Calculated properties

O adatom on a freestanding 1T-phase SnSe2 monolayer by r²SCAN+rVV10+SOC (remark: the same atoms are lower as another defect; one charge is never the lowest in HSE06 (negative U); such values missed their lab check) => (2+/+) defect level above the top of the valence band -0.37 eV, (2+/+) defect level below the bottom of the conduction band 1.45 eV, charge-state transition energy E(+2/+1) on the absolute vacuum scale -6.66 eV, (+/0) defect level above the top of the valence band -0.19 eV, (+/0) defect level below the bottom of the conduction band 1.27 eV, charge-state transition energy E(+1/0) on the absolute vacuum scale -6.49 eV
diamond cubic Si in Fd-3m, interstitial Be, in its lowest form at each charge by r²SCAN => (2+/+) defect level above the top of the valence band 0.11 eV, pressure derivative of the (+2/+1) level position above the valence-band maximum 5 meV/GPa, pressure coefficient of the depth of the (+2/+1) charge transition level below the conduction band edge -23 meV/GPa
2H-MoSe2 in P6_3/mmc, #194, oxygen in an interstitial position (O(i)) by r²SCAN+rVV10 with HSE06 band edges (remark: a lower state may be missing; a charge may not be stable) => (0/-) defect level above the top of the valence band 1.32 eV, (0/-) defect level below the bottom of the conduction band 0.07 eV
wurtzite AlN, substitutional silicon impurity at the aluminum site paired with a substitutional oxygen impurity at the nitrogen site (SiAl–ON), global-minimum configuration found for each charge state by HSE06 (remark: not checked against measurements) => (0/-) defect level above the top of the valence band 5.57 eV, pressure derivative of the (0/-1) level position above the valence-band maximum 6 meV/GPa, pressure coefficient of the depth of the (0/-1) charge transition level below the conduction band edge 38 meV/GPa